{"formula": "iridium", "sg": "Fm-3m, cubic", "case": "slip by 1/6[11-2] on the (111) plane, second-layer slip adjacent to an intrinsic SF, as for deformation twinning", "xc": "LDA on r²SCAN geometries", "remark": "not checked against measurements", "unstable stacking energy measured from the perfect lattice, with relaxation only perpendicular to the slip plane [mJ/m²]": 997, "total fault energy after complete slip with respect to the perfect lattice (normal relaxation only) [mJ/m²]": 376}
{"formula": "copper", "sg": "Fm-3m, cubic", "case": "slip by 1/2[1-10] on the (110) plane", "xc": "DFT (r2SCAN)", "remark": "not checked against measurements", "γus (normal relaxation only) [mJ/m²]": 772, "normalized displacement at the GSFE curve maximum, with atoms relaxed only normal to the fault plane": 0.5, "peak restoring shear stress from the GSFE curve, normal-only relaxation [GPa]": 9.70}
{"formula": "nickel monosilicide", "sg": "Pnma, orthorhombic", "case": "[100](010) slip, 1.67 Å gap between the atomic planes sheared past each other, unit cell with b < a < c", "xc": "PBEsol on r²SCAN geometries", "remark": "not checked against measurements", "γus (normal relaxation only) [mJ/m²]": 1836}
{"formula": "gallium phosphide", "sg": "F-43m, cubic", "case": "slip by 1/2[1-10] on the (110) plane", "xc": "LDA on r²SCAN geometries", "remark": "not checked against measurements", "γus (normal relaxation only) [mJ/m²]": 1800}
{"formula": "AlP", "sg": "F-43m", "case": "slip by 1/2[1-10] on (111), in the glide set", "xc": "DFT (r2SCAN)", "remark": "not checked against measurements", "γus (normal relaxation only) [mJ/m²]": 4408, "normalized displacement at the GSFE curve maximum, with atoms relaxed only normal to the fault plane": 0.5, "peak restoring shear stress from the GSFE curve, normal-only relaxation [GPa]": 41.43}
{"formula": "gallium nitride", "sg": "P63mc, hexagonal", "case": "slip by 1/3[-12-10] on the (10-10) plane, glide-plane interlayer distance 1.79 Å, compressed 3% perpendicular to the slip plane, enthalpy at that constant normal stress", "xc": "PBEsol on r²SCAN geometries", "remark": "not checked against measurements", "γus (normal relaxation only) [mJ/m²]": 2555}
{"formula": "nickel monoaluminide", "sg": "Pm-3m, cubic", "case": "[001](110) slip, normal strain of +3% across the plane (positive = tensile), σ⊥ held at the resulting value and its work included", "xc": "DFT (r2SCAN)", "remark": "not checked against measurements", "γus (normal relaxation only) [mJ/m²]": 1111, "normalized displacement at the GSFE curve maximum, with atoms relaxed only normal to the fault plane": 0.5, "peak restoring shear stress from the GSFE curve, normal-only relaxation [GPa]": 13.16}
{"formula": "tungsten disilicide", "sg": "I4/mmm, tetragonal", "case": "[100](001) slip, interplanar spacing 1.32 Å at the slip plane", "xc": "LDA on r²SCAN geometries", "remark": "not checked against measurements", "γus (normal relaxation only) [mJ/m²]": 3416}